Calculated properties

We ran r²SCAN on Sr2LuS3 [P-3m1] and found that its bulk modulus is 68 GPa.
We ran r²SCAN on Li2CuAlSi2 [P-4m2] and found that its shear modulus is 33 GPa and its Young's modulus is 85 GPa.